DFT results

Crystal & System & Method & Remark & Initial-state ΔBE(In 1s) vs. the In mean in the defect-free film [eV] & In 1s binding energy shift in the initial-state approximation, relative to the same atom without the defect [eV] \\
\hline
amorphous InGaZnO4 of low density (4.75 g/cm³) & In atom (bonded to 4 O and 1 H; to 5 O without the defect; 1.97 Å from the defect) at an O vacancy holding two H (charge +2; as one H on metal and a hydroxyl; the missing O was bonded to 2 In and 1 Ga; nearest metals Ga at 1.7 Å, In at 2.0 Å, In at 2.4 Å, Ga at 3.3 Å and Zn at 3.8 Å) & r2SCAN & not checked against measurements; a learned potential made the glass; without the cell's charged background, about 0.2 eV higher per unit of positive charge; with the core hole its sign may differ & 0.43 & 0.71 \\